Computed values

MgZn2S3 (Pmn21), on the lattice of MgCd2S3
functional: HSE06@PBE
calculated direct band gap: 2.794 eV

ordered Mg<sub>0.25</sub>Cd<sub>0.75</sub>Se (P3m1)
functional: DFT (LDA)
calculated direct band gap: 0.809 eV

GaS, 2D form, strained +1.2% along both in-plane axes
functional: DFT (r2SCAN)
calculated direct band gap: 2.847 eV

Ga<sub>2</sub>KNaTe<sub>4</sub> (I422), +2% strain applied along the [110] axis
functional: hybrid DFT (HSE06)
calculated direct band gap: 1.347 eV